Simulation summary

## AlAs (aluminum arsenide) (F-43m), coherent (111) twin boundary, ortho-twin, one boundary per 36 Å
HSE06 on r²SCAN geometries results
remark: not checked against measurements
calculated Eg without the fault: 2.088 eV

## Si–C bond scission in Si(CH3)3-CH3, a molecular model of low-k organosilicate glass, via acidic hydrolysis with H3O⁺ in water, adduct-free direct alternative to the lowest reaction path identified, at 1 M etchant with 3 more explicit waters
DLPNO-CCSD(T)/CBS//B3LYP-D4 plus ωB97M-V/SMD solvation results
remark: this method missed its lab check; probably too high, as the hydronium must stay beside the bond
Δ‡G at 25 °C (greatest increase from the reactants or any preceding local minimum): 172.5 kJ/mol

## non-crystalline In–Ga–Zn oxide with [In]:[Ga]:[Zn] = 10:1:1, O atom (neighbours Zn at 1.94 Å (which has 4 O), Ga at 1.99 Å (5 O), In at 2.19 Å (6 O), In at 2.37 Å (6 O); 1.52 Å from the defect) at an O vacancy (charge +2; the missing O was bonded to 3 In and 1 Zn; nearest metals Zn at 2.1 Å, In at 2.2 Å, In at 2.3 Å, In at 2.3 Å and Ga at 3.4 Å)
LAK ΔSCF on r²SCAN geometries results
remark: not checked against measurements; a learned potential made the glass; without the cell's charged background, about 0.2 eV higher per unit of positive charge
EB(O 1s) − ⟨EB(O 1s, defect-free film)⟩: 0.34 eV

## gas-phase ion-pair formation e⁻ + Si(OH)(OtBu) → Si(OH)⁺ + OtBu⁻ + e⁻
ωB97M-V//ωB97X-D3(BJ) results
remark: not checked against measurements
thermochemical threshold Eth(0 K): 9.54 eV

## alpha-Al2O3 (R-3c), C on Al's site, charge 0, spin 1/2, about C3 symmetry, nucleus: Al with 6 O at 1.76 to 2.19 Å, 2.95 Å from the atom with the most spin, mean of 3 alike
PBEsol on HSE06 geometries results
remark: the isotropic part lacks core polarization
²⁷Al isotropic hyperfine coupling constant: 11.3 MHz
axial hyperfine coupling constant b of ²⁷Al with A∥ = a + 2b: 1.32 MHz

## non-crystalline In–Ga–Zn oxide with [In]:[Ga]:[Zn] = 4:2:3, Ga atom (bonded to 4 O at 1.83 to 1.87 Å), defect-free, melt-quenched sample 5
LAK on r²SCAN geometries results
remark: such values missed their lab check; a learned potential made the glass
quadrupole interaction constant C_Q of the ⁷¹Ga nucleus: -8.9 MHz

## bare copper(111), reaction Ta(NMe2)5 → Ta(NMe2)4* + NMe2* (Ta(NMe2)5 = pentakis(dimethylamido)tantalum), in-plane cell area 0.88 nm²
r²SCAN+rVV10 results
remark: crowded by its periodic images
partial charge of the reacting Cu atom at the transition state from Bader analysis: 0.08 e
partial charge of the reacting Ta atom at the transition state from Bader analysis: 2.44 e
partial charge of the reacting N atom at the transition state from Bader analysis: -1.14 e

## B1 magnesium oxide, point defect Ge(Mg), defects of charge +2 at 1 × 10²⁰ cm⁻³, no scattering by free electrons or holes
HSE06 (partly with r²SCAN force constants) + T-matrix and Boltzmann transport results
remark: the same calculation in r2SCAN missed its lab check on dopants that give free carriers; the defect's scattering is probably a little low
defect contribution to the mean phonon scattering rate at 2 THz: 0.57 ns⁻¹
defect contribution to the mean phonon scattering rate at 3 THz: 3.4 ns⁻¹
defect contribution to the mean phonon scattering rate at 4 THz: 17 ns⁻¹
defect contribution to the mean phonon scattering rate at 6 THz: 170 ns⁻¹
defect contribution to the mean phonon scattering rate at 8 THz: 110 ns⁻¹
defect contribution to the mean phonon scattering rate at 12 THz: 140 ns⁻¹